First-principles data

PBEsol on HSE06 geometries gives Fe on Si's site in β-Si3N4 (space group P63/m) (charge -1, spin 5/2, about Cs symmetry, nucleus: N with 2 Si at 1.68 Å and 1 Fe at 1.89 Å, 1.89 Å from the atom with the most spin, mean of 2 alike) an isotropic hyperfine parameter A$_{iso}$ of ¹⁴N of 3.04 MHz, a dipolar hyperfine coupling T of ¹⁴N (A∥ = A$_{iso}$ + 2T) of -0.84 MHz, a ¹⁴N NQCC of -1.03 MHz and a net unpaired spin inside the atomic Voronoi polyhedron of 0.205 electrons.